Calculated properties

Formula & Symmetry & System & Method & Surface energy [J m-2] \\
\hline
LaAgSe$_2$O$_8$(001) slab & P$\bar{1}$ & O-terminated, with O and O beneath & r2SCAN & 0.36 \\